optB86b-vdW run on tetragonal Ti2CrGa2 (space group No. 127) finished: DOS within ~0.2 eV of EF = 0.913 states/eV per atom, spin polarisation of the electronic states near the Fermi level = -46.94 %, maximum local spin moment = 2.074 Bohr magnetons
WC run on orthorhombic B4N3As (space group No. 38) finished: DOS within ~0.2 eV of EF = 0.021 states/eV per atom
AM05 run on monoclinic Ru2CuAl6 (space group No. 12), uniaxial [100] strain of +2.4%, laterally clamped finished: DOS within ~0.2 eV of EF = 0.220 states/eV per atom
hybrid DFT (HSE06) run on cubic Au3Sb (space group No. 221) finished: DOS within ~0.2 eV of EF = 0.281 states/eV per atom, Fermi-surface average of vF = 11.00 10⁵ m/s
SCAN+rVV10 run on monoclinic FePd2Ni (space group No. 10) finished: DOS within ~0.2 eV of EF = 0.579 states/eV per atom, Fermi-surface average of vF = 4.506 10⁵ m/s, spin polarisation of the electronic states near the Fermi level = -54.49 %, maximum local spin moment = 3.270 Bohr magnetons
DFT (LDA) run on orthorhombic NiGe finished: DOS within ~0.2 eV of EF = 0.325 states/eV per atom
WC run on trigonal Zn3Bi2 (space group No. 164) finished: DOS within ~0.2 eV of EF = 0.368 states/eV per atom
hybrid DFT (HSE06) run on tetragonal YCu2Sn2 (space group No. 129) finished: DOS within ~0.2 eV of EF = 0.264 states/eV per atom
DFT-PBEsol run on tetragonal HfPd8 (space group No. 139), uniaxial [001] strain of +3%, laterally clamped finished: DOS within ~0.2 eV of EF = 0.995 states/eV per atom, strain energy Es = 10.17 meV atom⁻¹, σ (uniaxial, tension positive) = 6.803 GPa
WC run on WCo (space group Pm-3m) (remark: not the ground state) finished: DOS within ~0.2 eV of EF = 1.807 states/eV per atom, Fermi-surface average of vF = 2.790 10⁵ m/s, spin polarisation of the electronic states near the Fermi level = -37.27 %, maximum local spin moment = 1.370 Bohr magnetons
DFT (r2SCAN) run on orthorhombic PtAg3Cu4 (space group No. 25), (010) plane strained biaxially by +0.75% finished: DOS within ~0.2 eV of EF = 0.232 states/eV per atom, strain energy Es = 0.761 meV atom⁻¹, half-trace of the in-plane stress tensor (compression negative) = 0.981 GPa
DFT-PBEsol run on Pd2AgCu2In (space group P-6m2), at 12 GPa finished: DOS within ~0.2 eV of EF = 0.346 states/eV per atom
DFT-PBEsol run on hexagonal RhCu7 (space group No. 187), external pressure of 2.5 GPa finished: DOS within ~0.2 eV of EF = 0.401 states/eV per atom
DFT (LDA) run on tetragonal RuNi6Cu (space group No. 123) finished: DOS within ~0.2 eV of EF = 1.687 states/eV per atom, spin polarisation of the electronic states near the Fermi level = -4.28 %, maximum local spin moment = 0.090 Bohr magnetons
DFT (r2SCAN) run on hexagonal Ti4InGeN2 (space group No. 187) finished: DOS within ~0.2 eV of EF = 0.526 states/eV per atom
r2SCAN+SOC run on orthorhombic ZrAu3 (space group No. 59) finished: DOS within ~0.2 eV of EF = 0.459 states/eV per atom
DFT (r2SCAN) run on rutile TaO2 (space group P42/mnm) finished: DOS within ~0.2 eV of EF = 0.377 states/eV per atom
DFT (r2SCAN) run on Ti2Ru2In (space group P4/mbm) finished: DOS within ~0.2 eV of EF = 0.814 states/eV per atom
N12 run on Ru4Co2PtNi (space group Amm2) finished: DOS within ~0.2 eV of EF = 1.394 states/eV per atom, spin polarisation of the electronic states near the Fermi level = -1.53 %, maximum local spin moment = 1.152 Bohr magnetons
MVS run on hexagonal Au3Ge (space group No. 194) finished: DOS within ~0.2 eV of EF = 0.295 states/eV per atom
LAK run on tetragonal Ti2W2N3 (space group No. 139) finished: DOS within ~0.2 eV of EF = 0.322 states/eV per atom
r2SCAN+SOC run on orthorhombic TaW3Cu2 (space group No. 65), uniaxial [010] strain of +3%, laterally clamped finished: DOS within ~0.2 eV of EF = 0.701 states/eV per atom
SCAN run on tetragonal ZrVMoN3 (space group No. 107) (remark: doubtful: a missing or small moment may come from starting with too little spin, or none) finished: DOS within ~0.2 eV of EF = 0.416 states/eV per atom
WC run on Rh3Au (space group Pm-3m), on the lattice of Pt3Au finished: DOS within ~0.2 eV of EF = 2.217 states/eV per atom, Fermi-surface average of vF = 2.597 10⁵ m/s